DFT results

With rev-vdW-DF2, we obtain for atomic H adsorbed on Mo(110) precovered with 6.8 N per nm² (1.75 nm² cell) (remark: this method missed its lab check on clean surfaces; the clean surface's cell may differ in width) an adsorption energy relative to that on the clean surface (positive = destabilized) of 0.13 eV.
Calculations on CH3OH adsorbed on ethylbenzene-precovered Ru(10-15) (1.8 PhEt/nm²) (1.69 nm² cell, PhEt: ethylbenzene) with rev-vdW-DF2 (remark: this method missed its lab check on clean surfaces; the clean surface's cell may differ in width) yield an adsorption energy relative to that on the clean surface (positive = destabilized) of 0.37 eV.
Calculations on Ir(EtCp)(chd) adsorbed on Ir(111) precovered with 5.6 NH per nm² (1.61 nm² cell, chd: 1,3-cyclohexadiene) with optB88-vdW//rev-vdW-DF2 (remark: the same calculation in rev-vdW-DF2 missed its lab check on clean surfaces; the layer has a lower arrangement that the search missed; the search may have missed a lower arrangement of the layer; it binds differently on the clean surface) yield an adsorption energy relative to that on the clean surface (positive = destabilized) of 0.12 eV.
Calculations on atomic O adsorbed on Rh(111) precovered with 1.3 (Cp) per nm² (1.57 nm² cell) with r2SCAN+rVV10//rev-vdW-DF2 (remark: the same calculation in rev-vdW-DF2 missed its lab check on clean surfaces; the slab's lower magnetic state isn't used; the clean surface's cell may differ in width) yield an adsorption energy relative to that on the clean surface (positive = destabilized) of 0.01 eV.